| compound | case | theory | remark | result |
|---|---|---|---|---|
| a-Si₃N₄ with an areal density of 4.3 per nm² for NH₂ and 4.3 per nm² for NH | Mo(CO)6 adsorbed on a full inhibitor layer of benzenethiol (bound by PhSH + NH2* → C6H5S* + NH3; 3.4 per nm²), less one molecule per cell,, surface cell area 1.16 nm² | r2SCAN+rVV10 | one patch of a glass that a learned potential made; the slab has a lower form | shortest distance from the molecule's O to the surface's H 2.17 Å; height of the precursor's Mo above the undisturbed layer's top heavy atom 1.6 Å; net Bader charge of the adsorbed molecule -0.04 e |
| OH-terminated amorphous SiO₂ (4.1 OH nm⁻²) | tricarbonyl(cycloheptatriene)molybdenum adsorbed, surface cell area 1.45 nm² | r2SCAN+rVV10 | one patch of a glass that a learned potential made; the slab has a lower form | shortest distance from the molecule's O to the surface's H 1.80 Å; elongation of the molecule's most stretched Mo-C bond on adsorption 3 %; net Bader charge of the adsorbed molecule 0.03 e |
| OH-terminated amorphous Al₂O₃ (7.2 OH nm⁻²) | tricarbonyl(trimethylenemethane)ruthenium adsorbed on a full inhibitor layer of (dimethylamino)trimethylsilane (bound by SiMe3(NMe2) + H* → SiC3H9* + C2H7N; 2.7 per nm²), surface cell area 1.11 nm² | r2SCAN+rVV10 | one patch of a glass that a learned potential made; the slab has a lower form | shortest distance from the molecule's O to the surface's H 1.97 Å; height of the precursor's Ru above the undisturbed layer's top heavy atom 1.2 Å; net Bader charge of the adsorbed molecule -0.01 e |
| OH-terminated amorphous Ta₂O₅ (4.7 OH nm⁻²) | MoO2Cl2 adsorbed on a full inhibitor layer of butanethiol (bound by BuSH + OH* → C4H9S* + H2O; 3.1 per nm²), surface cell area 1.27 nm² | r2SCAN+rVV10 | one patch of a glass that a learned potential made; the slab has a lower form | shortest distance from the molecule's O to the surface's H 1.92 Å; shortest distance from the molecule's Cl to the surface's H 2.13 Å; shortest distance from the molecule's Mo to an inhibitor's S 2.51 Å; height of the precursor's Mo above the undisturbed layer's top heavy atom -1.6 Å; net Bader charge of the adsorbed molecule -0.33 e |
| Mo native oxide, modeled as a-MoO₃ with 4.1 OH/nm² | tricarbonyl(trimethylenemethane)ruthenium adsorbed, surface cell area 1.46 nm² | r2SCAN+rVV10 | one patch of a glass that a learned potential made | shortest distance from the molecule's O to the surface's H 2.04 Å; net Bader charge of the adsorbed molecule 0.03 e |
| Cu2O(100) with 5.6 bridging OH per nm² (a model of copper's native oxide) | tricarbonyl(trimethylenemethane)ruthenium adsorbed on a full inhibitor layer of 3-hexyne (bound by hexyne + H* → C6H11*; 2.8 per nm²), 1.43 nm² cell | r2SCAN+rVV10 | - | shortest distance from the molecule's O to the surface's H 2.19 Å; height of the precursor's Ru above the undisturbed layer's top heavy atom 1.4 Å; net Bader charge of the adsorbed molecule -0.01 e |
| amorphous InGaZnO4 with 6.9 OH per nm² | tricarbonyl(trimethylenemethane)ruthenium adsorbed, 1.16 nm² cell | r2SCAN+rVV10 | one patch of a glass that a learned potential made; the slab has a lower form | shortest distance from the molecule's O to the surface's H 2.30 Å; net Bader charge of the adsorbed molecule -0.01 e |
| AlN(0001) with 75% of the surface Al atoms bearing NH₂ and 25% bearing NH₃ | bis(acetylacetonato)dioxomolybdenum adsorbed, surface cell area 1.00 nm² | r2SCAN+rVV10 | crowded by its periodic images; the polar slab has an unscreened field | shortest distance from the molecule's O to the surface's H 2.17 Å; net Bader charge of the adsorbed molecule -0.02 e |